Calculated properties

With PBEsol, we obtain for orthorhombic AlNbO₄ [Pnc2] a K0 of 200 GPa. Calculations on rhombohedral Ru₂NiCu [R3̄m] with PET-OMat-S (machine-learned potential) yield an E_form of 0.23 eV atom⁻¹. With HSE06, we obtain for monoclinic Cs₂SrMg₂S₄ [C2/m] (+0.8% biaxial strain in the (001) plane) a V/N of 30.3 Å³ per atom. With optB88-vdW, we obtain for Te [P3121] (+4.5% shear strain between [0001] and [1-100]) a strain-induced change in total energy of 8.013 meV/atom and a shear stress τ of 1.685 GPa. With PET-OMAD-S (machine-learned potential), we obtain for rhombohedral InSn₂Sb [R3m] a V/N of 28.1 Å³ per atom. With mBJ, we obtain for CsKNa2Te2 [P4mm] (remark: doubtful) a harmonic average of the effective mass of holes over crystal directions of 1.323 m₀. With optB88-vdW, we obtain for orthorhombic ScIrGa₂ [Cmcm] a density of states within about 0.2 eV of the Fermi energy of 0.615 states/eV per atom. Calculations on HfZrTiTeSe5 [P1] with MACE-MPA-0 (machine-learned potential) (remark: doubtful: it includes the strain energy of another functional's geometry) yield an E_form of -1.18 eV atom⁻¹. Calculations on titanite-type CaGe₂O₅ [C2/c] (-1% biaxial strain in the (001) plane) with r2SCAN yield a strain-induced change in total energy of 1.964 meV/atom and a mean in-plane stress σ∥ (positive = tensile) of -2.801 GPa. With MACE-MPA-0 (machine-learned potential), we obtain for GaSnSb [P-3m1] (+3% uniaxial strain along [1-100], other dimensions held) (remark: without LO-TO splitting) a maximum zone-center phonon frequency (no LO-TO splitting) of 198 cm⁻¹. With HSE06, we obtain for Rb2NaP [P63/mmc] a theoretical E_gap of 0.83 eV. Calculations on orthorhombic ordered Si₀.₅Ge₀.₅O₂ [Pnc2] with rMS-RPBEl yield a V/N of 8.6 Å³ per atom.